rev-vdW-DF2//r2SCAN+rVV10 predicts that the reaction SiH3* → SiH2* + H* (decomposition of an adsorbed fragment; the group's H moves to a surface Si atom that is bonded to its site) at the two atoms of one dimer (Si-SiH3 and bare Si) on otherwise H-passivated 3C-SiC(001)-2×1 (1.52 nm² cell) (remark: r2SCAN+rVV10 missed its lab check on barriers) has an activation barrier of 1.08 eV and a reverse barrier of 0.99 eV.
DFT-r2SCAN predicts that a Ga atom (bonded to 4 O; to 5 O without the defect; 2.77 Å from the defect) at interstitial H (charge -1; as H on metal; nearest metals Ga at 1.6 Å, Zn at 2.4 Å, Ga at 2.8 Å, Zn at 2.9 Å and Ga at 3.0 Å) in amorphous 1:4:1 indium-gallium-zinc oxide (remark: such values missed their lab check; a learned potential made the glass; usually not the lowest form at this charge) has a quadrupole coupling C_Q of ⁷¹Ga of -18.1 MHz and a field-gradient asymmetry η of 0.88.